Calculated properties

We ran r2SCAN+rVV10 on AgGaI4 (I-4) and found that its hydrostatic piezoelectric coefficient is 0.0 pC/N, its largest piezoelectric shear coefficient is 24.8 pC/N and its largest coupling of a shear thickness vibration is 2.3 %.